First-principles data

crystal	space group	system	theory	result
IrPZr	Pnma, orthorhombic	(100) surface plane, slab thickness = 13.0 Å	r2SCAN	work function 4.54 eV
HfTi2C2N	P3m1	-	PET-OMat-S (machine-learned potential)	lowest optical phonon at the zone centre (negative if imaginary) 134.3 cm⁻¹